First-principles data

* orthorhombic La3IrSn (Pnma), (1 0 1)-oriented surface: DFT-r2SCAN work function 2.47 eV
* spinel MgCr2O4: DFT-HSE06 free path beyond which half of the heat is carried at 300 K by the Boltzmann equation in HSE06 261.3 nm, share of the heat-carrying phonons' scattering that is by four-phonon collisions at 300 K by the Boltzmann equation in HSE06 3.0 %
* La2MgTiO6 (P21/c): DD-r²SCANH with spin-orbit coupling excess of the least direct gap over the band gap by DD-r2SCANH 0.00 eV
* orthorhombic NaPbF3 (Pna2_1): DFT-r2SCAN magnetic moment 0.00 μB per atom
* trigonal ordered Mg0.125Zn0.875O (P3m1): DFT-r2SCAN formation energy -1.79 eV per atom
* tetragonal La2CuSb4 (P-4m2), (0 0 1)-oriented surface: r²SCAN+rVV10 surface energy 0.96 J/m²
* monoclinic CrPTe3 (C2/m): DFT-HSE06 calculated band gap 0.32 eV
* tetragonal Ag2BeSnS4 (I-42m): G0W0 from r²SCAN (with r²SCAN's spin-orbit coupling added) calculated least direct gap by G0W0 with spin-orbit coupling 1.60 eV, calculated excess of the least direct gap over the band gap by G0W0 with spin-orbit coupling 0.00 eV
* orthorhombic La2AlSi3 (Imm2): DFT-r2SCAN bulk modulus 80 GPa
* cubic Zn3BeSe4 (P-43m), (1 1 0)-oriented surface: DFT-r2SCAN surface energy 0.44 J/m²
* hexagonal Ba4Ta2O9 (P-6): r²SCANh static dielectric constant 16.1
* HfGeS (P4/nmm): r²SCAN+rVV10 magnetic moment 0.00 μB per atom